r2SCAN gives the Σ7 (321)[-111] symmetric tilt grain boundary in fcc Al a distance from the centre of the largest interstitial void to the nearest atomic nucleus of 2.24 angstrom.